Crystal & System & Theory & Remark & Result \\
\hline
gas-phase protolysis SiH3N(CH3)2 + HCOOH → SiH2(N(CH3)2)(OCHO) + H2 & - & CCSD(T)//ωB97X-D3(BJ) & the same calculation in ωB97M-V missed its lab check on activation energies & enthalpic barrier at 298 K from infinitely separated reactants along the singlet reaction path 89.9 kJ mol⁻¹ \\
the gas-phase reaction Zn(nBu)Cl → ZnHCl + C4H8 & C4H8: 1-butene & ωB97M-V//PBE0-D3(BJ) & not checked against measurements & one-step enthalpy of the transition state relative to the reactants at 298 K 200.4 kJ mol⁻¹; single-step barrier height in Gibbs free energy at 298 K and 1 bar 204 kJ mol⁻¹; single-step barrier height in Gibbs free energy at 500 K and 1 bar 206 kJ mol⁻¹; single-step barrier height in Gibbs free energy at 700 K and 1 bar 207 kJ mol⁻¹ \\
gas-phase reaction Hf(CH3O)(MeCp)2(CH3) → Hf(HCHO)(MeCp)2 + CH4 & - & RPBE//PBE0-D3(BJ) & the same calculation in ωB97M-V missed its lab check on main-group barriers & Eyring activation enthalpy at 298 K (single step) 147.2 kJ mol⁻¹ \\
gas-phase reaction Mo(iPrCp)2H2 + NH3 → Mo(iPrCp)H2(NH2) + iPrCpH & - & ωB97M(2)//PBE0-D3(BJ) & not checked against measurements; the saddle lies below the separated products; the functionals disagree widely; the barrier from the reactants' complex may be much higher & single-step enthalpy barrier at 298 K from separated reactants 209.9 kJ mol⁻¹ \\
gas-phase reaction WF6 + NH3 → WF5(NH2) + HF & - & ωB97M(2)//PBE0-D3(BJ) & not checked against measurements; the barrier from the reactants' complex may be much higher & single-step enthalpy barrier at 298 K from separated reactants 90.9 kJ mol⁻¹ \\
gas-phase reaction TaCl5 + SiH4 → TaHCl4 + SiH3Cl & - & r2SCAN-D4//PBE0-D3(BJ) & not checked against measurements & single-step enthalpy barrier at 298 K from separated reactants 73.6 kJ mol⁻¹ \\
gas-phase reaction MoOCl4 + B(OH)(OSiH3)2 → Mo(OB(OSiH3)2)(OH)Cl4 & second reactant: a molecular model of boron's hydroxyl; surface modeled: silica & PBE0-D3(BJ)//ωB97X-D3(BJ) (ωB97X-V for some structures) & not checked against measurements & enthalpic barrier at 298 K from infinitely separated reactants along the singlet reaction path 108.6 kJ mol⁻¹ \\
gas-phase Si$_{2}$H$_{6}$ activation by RhCl(CO)$_{2}$ through oxidative addition to yield Rh(SiH$_{3}$)$_{2}$Cl(CO)$_{2}$ & - & CCSD(T)//ωB97X-D3(BJ) & the same calculation in ωB97M-V missed its lab check on activation energies; its basis overbinds saddles with such heavy atoms, so the barrier is probably too low & enthalpic barrier at 298 K from infinitely separated reactants along the singlet reaction path -71.9 kJ mol⁻¹ \\
gas-phase reaction SiHMe(OEt)2 → SiMe(OEt) + EtOH & - & ωB97M-V//PBE0-D3(BJ) & not checked against measurements & one-step enthalpy of the transition state relative to the reactants at 298 K 324.6 kJ mol⁻¹; single-step barrier height in Gibbs free energy at 298 K and 1 bar 325 kJ mol⁻¹; single-step barrier height in Gibbs free energy at 500 K and 1 bar 325 kJ mol⁻¹; single-step barrier height in Gibbs free energy at 700 K and 1 bar 325 kJ mol⁻¹ \\
gas-phase protolysis CoCp2 + HCOOH → Co(HCOO)Cp + CpH & - & ωB97M-V//ωB97X-D3(BJ) & this method missed its lab check on activation energies; part of the path wasn't followed, so the barrier may be higher & activation enthalpy at 298 K relative to the separated reactants on the doublet surface 80.4 kJ mol⁻¹ \\
the gas-phase reaction SiCl3(CH2CH2CH3) + Si(OH)(CH3)(OSiH3)2 → Si(CH3)(OSiH3)2(OSiCl2(CH2CH2CH3)) + HCl & second reactant: a molecular model of a silanol beside a methyl; surface modeled: a low-k organosilicate & PW6B95-D3(BJ)//ωB97X-D3(BJ) & not checked against measurements; part of the path wasn't followed, so the barrier may be higher & enthalpic barrier at 298 K from infinitely separated reactants along the singlet reaction path 37.5 kJ mol⁻¹ \\
the gas-phase reaction Si3H8 + H2O → SiH2(SiH3)(OH) + SiH4 & - & ωB97M(2)//PBE0-D3(BJ) & not checked against measurements; the barrier from the reactants' complex may be much higher & single-step enthalpy barrier at 298 K from separated reactants 166.9 kJ mol⁻¹ \\
gas-phase reaction Mo(cyclo[CH2CHCHCHCHCHCH])(CO)2 + B(OH)(OSiH3)2 → MoH(cyclo[CH2CHCHCHCHCHCH])(OB(OSiH3)2)(CO)2 & second reactant: a molecular model of boron's hydroxyl; surface modeled: silica & ωB97M-V//ωB97X-D3(BJ) & not checked against measurements & enthalpic barrier at 298 K from infinitely separated reactants along the singlet reaction path 2.8 kJ mol⁻¹ \\
protonolysis reaction SiCl(CH$_{3}$)$_{3}$(g) + HCl(g) → SiCl$_{2}$(CH$_{3}$)$_{2}$(g) + CH$_{4}$(g) & - & r2SCAN-D4//ωB97X-D3(BJ) & the same calculation in ωB97M-V missed its lab check on activation energies & enthalpic barrier at 298 K from infinitely separated reactants along the singlet reaction path 134.5 kJ mol⁻¹ \\
gas-phase abstraction reaction of H atoms with Ti(CH$_{3}$)Cl$_{3}$ to give Ti(CH$_{3}$)Cl$_{2}$ and HCl & - & r2SCAN-D4//ωB97X-D3(BJ) & the same calculation in ωB97M-V missed its lab check on activation energies; the saddle lies below the separated products; a far lower saddle may exist & activation enthalpy at 298 K relative to the separated reactants on the doublet surface -8.8 kJ mol⁻¹ \\
gas-phase reaction MoF6 + SiH4 → MoHF5 + SiH3F & - & PBE0-D3(BJ) & not checked against measurements & single-step enthalpy barrier at 298 K from separated reactants 89.3 kJ mol⁻¹; entropic term ΔS‡ of the one-step barrier at 298 K and 1 bar, measured from separated reactants -134 J/(mol K) \\